Within r²SCAN, amorphous Si59Ta41 oxide (remark: a learned potential made the glass) is found to have a formation energy E_f of -2.927 eV/atom.

amorphous Ge50As14Te26Se10 was studied in r²SCAN (remark: a learned potential made the glass), where its ε_s equals 25.076.

amorphous Ta2O5–SiO2–HfO2 (34.2 mol% Ta2O5, 47 mol% SiO2, 18.8 mol% HfO2) was studied in r²SCAN+rVV10 (remark: a learned potential made the glass; the cells have voids; this method failed its lab check; its conductivities tend to be low), where its harmonic (Allen-Feldman) thermal conductivity at 100 K equals 0.325 W/mK, its harmonic (Allen-Feldman) thermal conductivity at 150 K equals 0.428 W/mK, its harmonic (Allen-Feldman) thermal conductivity at 200 K equals 0.501 W/mK, its harmonic (Allen-Feldman) thermal conductivity at 250 K equals 0.555 W/mK, its harmonic (Allen-Feldman) thermal conductivity at 400 K equals 0.655 W/mK and its harmonic (Allen-Feldman) thermal conductivity at 500 K equals 0.692 W/mK.

Within r²SCAN+rVV10, amorphous As17Te13Se58S12 (at.%) (remark: a learned potential made the glass) is found to have a density d of 4.35 g/cm3.